Computed values

rhombohedral In₃Se₄ in R3̄m, Sr_{In} center (3-fold site), 1 of 12 replaced / PBEsol+D3(BJ) (remark: doubtful) / electronic density of states near the Fermi level (within about 0.4 eV) 0.188 states/eV per atom